Calculated properties

r2SCAN+rVV10 gives tetragonal Rb₂NiO₂ (I4/mmm) a modulus of rigidity (G) of 13 GPa and a modulus of elasticity of 35 GPa. DD-r2SCANH with spin-orbit coupling gives kesterite Ag₂ZnGeS₄ a calculated energy gap of 2.45 eV. When Ag2ZnGeS4 (tetragonal, I-42m) is measured, the band gap is 2.5 eV. r²SCAN predicts that the (211) facet of cubic Y₄Ge₃ (I-43d) has a r2SCAN energy change on adsorption of H₂O without dissociation of -1.17 eV. RPBE gives the (132) facet of orthorhombic NbPd₆Au₅ (Cmmm) an electron work function of 4.85 eV. r2SCAN+rVV10 gives tetragonal CsTl₂NbS₄ (I-42m) a calculated direct band gap of 2.65 eV. r²SCAN gives the (210) surface of Dy3InN (Pm-3m) an electron work function of 3.24 eV. r²SCAN gives Ni3PtGe4 (P21/m) a B_0 of 152 GPa. a search for hops corrected in HSE06 (with a learned potential, which alone relaxed some or all structures) predicts that cuspidine-type Gd₄Ga₂O₉ (ion: Cu, by: interstitial, directions: 1) has a HSE06 migration barrier of interstitial Cu along the lowest-energy path of 0.75 eV. GW (G0W0 from r2SCAN) predicts that hexagonal La₃AgSiS₇ (P6₃) (start: r²SCAN) has a calculated energy gap of 3.08 eV. HSE gives rhombohedral La₇Y₂₄InO₄₈ (R-3) a cell volume per atom of 15.5 Å³/atom. r²SCAN predicts that tetragonal KMnAs (P4/nmm) has a mass density of 3.78 g/cm3, a formation energy with respect to competing phases of -155 meV atom⁻¹ and a cohesive energy of 3.01 eV per atom. r²SCAN gives cubic Hf₂TcCo (Fm-3m) a net spin moment of 0.00 μB/atom. r²SCAN predicts that Zr3GeN (Cmcm) has a B_0 of 166 GPa. r2SCAN+rVV10 predicts that the (001) surface of Hf4Bi3Sb (P4mm) has a surface energy of 0.28 J/m2. r2SCAN+rVV10 gives interstitial Cl (Clᵢ) in orthorhombic MgCd₂Se₂S (Cmc2₁) a ΔV on adding one Cl atom of 17.7 Å^3 and a difference in total cell magnetic moment (with minus without one interstitial Cl atom) of 1 μ_B. r²SCAN gives Er3PdGe3 (C2/m) (remark: 4f moments left out) a net spin moment of 0.00 μB/atom. r2SCAN+rVV10 predicts that tetragonal HgZnTe₂ (I-42d) has a net spin moment of 0.00 μB/atom. r²SCAN predicts that cubic Ca₃Ni₄Ga₄ (I-43m) has a cell volume per atom of 17.9 Å³/atom. r²SCAN predicts that the (101) surface of MnNiSi (Pnma) has an electron work function of 4.35 eV. r²SCAN gives BaFe2Si2 (I4/mmm) a modulus of rigidity (G) of 42 GPa and a modulus of elasticity of 99 GPa. r²SCAN gives the (101) facet of orthorhombic NdAsTe (Pnma) a surface energy of 0.68 J/m2. r2SCAN+rVV10 gives ZrCoIn (Pmma) a B_0 of 119 GPa. r2SCAN, from the Fermi surface gives hexagonal CaNi₂Al (P6₃/mmc) a mean plasma energy ħω_p of 5.49 eV. HSE gives zinc-blende CdSe a calculated energy gap of 1.49 eV. Measurements on CdSe (F-43m) find a band gap of 1.7 eV (sphalerite, 300 K, direct). r²SCAN predicts that rhombohedral LaYO₂ (R-3m) has a B_0 of 99 GPa. r2SCAN+rVV10 predicts that tetragonal Sc₃SnO (P4/mbm) has an elongation of the equilibrium morphology of 1, a flatness of the equilibrium crystal habit of 1.02, a surface area fraction of the dominant form on the equilibrium crystal shape of 45 %, a surface energy weighted by Wulff facet area fractions of 1.328 J/m2, a 5 nm particle formation energy of -1.494 eV per atom and a sphericity of the Wulff shape of 0.95. r²SCAN predicts that interstitial H in Ti2NbAlB8 (P6/mmm) has a binding energy of a single interstitial H atom of -1.51 eV, a ΔV on adding one H atom of 2.4 Å^3 and a difference in total cell magnetic moment (with minus without one interstitial H atom) of 0.00 μ_B. revTPSS gives orthorhombic FeCoP (Pnma) a mass density of 7.74 g/cm3 and an electronic DOS g(E_F) of 0.21 per eV per atom. r2SCAN+rVV10 gives orthorhombic KPdGa₂Ge (C222₁) a cell volume per atom of 20.2 Å³/atom. r2SCAN+rVV10 predicts that the (11-1) facet of monoclinic N₂S₃O₅ (P2₁/c) has a surface energy of 0.13 J/m2. revTPSS gives FeCo6 (R-3) a net spin moment of 1.81 μB/atom. r²SCAN gives SmPd2Al3 (P6/mmm) (remark: 4f levels left out) a calculated energy gap of 0.00 eV.